DFT results

Crystal	Symmetry	Case	Theory	Remark	Substitution energy [eV]
Sc₂InAl₃N₆	P-3m1, #164	Si_Al center (site 2 of 2), sublattice concentration 1/12	DFT (LDA)	doubtful: it includes the strain energy of another functional's geometry	1.69
Pt3Al	I4/mcm	Pd substituting for Al, 1 in 8	r2SCAN+rVV10	-	3.45
HfMoN₂	P312, #149	In_Mo center (site 3 of 3), sublattice concentration 1/9	PET-MAD-S 1.6 (machine-learned potential)	-	2.81
Hf₃Si₂	P4/mbm, #127	Mo_Si center, sublattice concentration 1/12	hybrid DFT (HSE06)	-	3.64
YB₆ (yttrium hexaboride)	Pm-3m, #221	Sb_Y center, sublattice concentration 1/8	DFT (r2SCAN)	-	7.35
Ca₃MgN	Pm-3m, #221	Bi_Mg center, sublattice concentration 1/8	r2SCAN+rVV10	-	-2.92
Mo₈P₅	Pm, #6	C_P center (site 3 of 5), sublattice concentration 1/10	DFT-PBEsol	-	2.07
Fe₄Pt	I4/m, #87	Ga_Pt center, sublattice concentration 1/5	BEEF-vdW	doubtful: it includes the strain energy of another functional's geometry	0.03
Bi₂S₃O₁₂	C2/c, #15	Ag_Bi center, sublattice concentration 1/4	PBEsol+D3	doubtful: it includes the strain energy of another functional's geometry	4.95
ordered CdS₀.₆Te₀.₄	Cm, #8	Cl_S center (site 3 of 3), sublattice concentration 1/9	DFT (LDA)	doubtful: it includes the strain energy of another functional's geometry	0.54
SrHOI	P6₃mc, #186	Te_I center, sublattice concentration 1/8	hybrid DFT (HSE06)	-	2.36
beta-TaNO	P2₁/c, #14	La_Ta center, sublattice concentration 1/8	hybrid DFT (HSE06)	-	2.81
delafossite cuprous aluminate	R-3m, #166	Co_Cu center, sublattice concentration 1/16	hybrid DFT (HSE06)	-	-0.16
ScIn₂AlN₄	R3m, #160	Pb_Al center, sublattice concentration 1/4	MACE-MPA-0 (machine-learned potential)	-	5.22
CuH₃NCl	I2₁3, #199	Br_Cl center, sublattice concentration 1/8	SCAN+rVV10	doubtful: it includes the strain energy of another functional's geometry	0.37
Ag₂CuPTe₄	I-4, #82	Au_Ag center (site 2 of 2), sublattice concentration 1/8	MS0	doubtful: it includes the strain energy of another functional's geometry	0.10